gas-phase reaction Ru(CO)4(py) → Ru(CO)3(py) + CO, py: pyridine / ωB97M(2)//PBE0-D3(BJ) (remark: this method missed its lab check) / bond dissociation energy at 298 K (as an enthalpy) 115.2 kJ mol⁻¹
hydroxylated monoclinic ZrO2(-111) with 4.5 bridging OH nm⁻², reaction O-H* + HfCp(NMe2)3 → O-Hf(C5H5)(NMe2)2* + HNMe2 (HfCp(NMe2)3 = (cyclopentadienyl)tris(dimethylamido)hafnium), cell footprint 1.33 nm², gas pressure set to 10 Pa / transition-state theory on r2SCAN+rVV10 (remark: this method missed its lab check on sticking probabilities; a lower, reacted state exists; includes a rearrangement of the surface) / activation energy for reaction out of the adsorbed state from the Arrhenius equation at 250 °C 0.03 eV / log10 of the prefactor of the reaction from the adsorbed state in s⁻¹ at 250 °C 13.1 / log10 of the first-order rate constant for reaction of the adsorbed species, in s⁻¹, at 250 °C 12.8
clean Mo(211), recoil ejection of Mo from the surface, outward impulse perpendicular to the surface on the uppermost Mo atom with 8 Mo–Mo bonds to the slab, recoil energy 7.444 eV, 0 K cell of area 0.97 nm², single simulation / r2SCAN molecular dynamics / kinetic energy of Mo along the surface normal at t = 160.73 fs 0.72 eV / kinetic energy of Mo along the surface normal at t = 208.73 fs 0.52 eV
densified a-SiO2, reaction Si-O + HF → Si-F + H-O of one molecule with one Si-O bond, one bond chosen as representative, 1.63 Å long, coordination 4 O at the attacked Si and 2 Si at the leaving O, angle at that O 131° / rev-vdW-DF2 on r2SCAN+rVV10 geometries (remark: barely checked against measurements; the glass is a bond-switching model; probably about 0.2 eV too low, to judge by coupled cluster on molecules; the highest of 2 saddles) / barrier height ΔE‡ relative to the infinitely separated molecule and glass 1.13 eV / reaction barrier measured from the molecule's most stable state beside the bond 1.38 eV
bare Ru(0001), reaction [C4H9S]* + RuCpEt(CO)2 → [C4H9S]Ru(C5H5)Et(CO)* + CO (RuCpEt(CO)2 = dicarbonyl(cyclopentadienyl)(ethyl)ruthenium) at a full inhibitor layer of butanethiol (bound by BuSH → C4H9S* + ½ H2; 5.7 per nm²), less one molecule per cell,, 1.57 nm² cell / optB88-vdW//r2SCAN+rVV10 (remark: not checked against measurements; from a constrained structure, not a true saddle) / transition-state energy relative to the separated reactants 2.04 eV / Ea from the adsorbed state 2.85 eV
Pd2Be (I4/mmm), (100) single crystal, in-plane transport perpendicular to [010], fully diffuse surface scattering (p = 0) / r2SCAN + a Boltzmann size-effect model (remark: not checked against measurements; its bulk resistivity comes from a calculation that missed its lab check) / resistivity at 295 K for a film thickness of 5 nm 17.5 micro-ohm cm / resistivity at 295 K for a film thickness of 10 nm 11.1 micro-ohm cm / resistivity at 295 K for a film thickness of 20 nm 7.76 micro-ohm cm
gaseous ZrCl2, name: zirconium dichloride / PBE0-D3(BJ)//ωB97X-D3(BJ) (remark: not a one-electron transition, so may not be a spectrum's first strong band) / VIE 7.54 eV
La3Ni3Zn (Cmcm), r2SCAN structure, axes a < b < c / r2SCAN+SOC / (ρ₀λ)_a, constant mean free path 15.4 ×10⁻¹⁶ Ω m² / b-axis ρ₀λ figure of merit in the constant-mean-free-path approximation 28.9 ×10⁻¹⁶ Ω m² / resistivity–mean free path product for transport along c, constant-λ approximation 22.8 ×10⁻¹⁶ Ω m² / ρ×λ figure of merit (constant mean free path, from the isotropic average of the conductivity tensor) 20.9 ×10⁻¹⁶ Ω m²